DFT results

Pb4 S1 Se4 Sn1 (C2/m) by optB88-vdW (remark: doubtful) -> hole effective mass m_h* harmonically averaged over directions 0.123 m0
Nb1 O8 Sc2 Ta1 (C2), on the lattice of Y2TaNbO8 by LAK -> hole effective mass m_h* harmonically averaged over directions 1.726 m0
alpha-CsReO4 (I41/amd) by LDA (remark: doubtful) -> hole effective mass m_h* harmonically averaged over directions 3.446 m0
Al1 Ga2 In3 N6 (Cm) by GGA-PBE -> hole effective mass m_h* harmonically averaged over directions 0.296 m0